First-principles data

chalcopyrite CuGaSe$_{2}$ (I$\bar{4}$2d), -0.5% biaxial strain parallel to (100) by r2SCAN -> minimum optical phonon frequency ω$_{min}$ at the Γ point (imaginary modes negative) 64.80 1/cm
WGe2 (I4/mmm), +1% biaxial strain in the (001) plane by SevenNet-l3i5 (machine-learned potential) -> minimum optical phonon frequency ω$_{min}$ at the Γ point (imaginary modes negative) 111.2 1/cm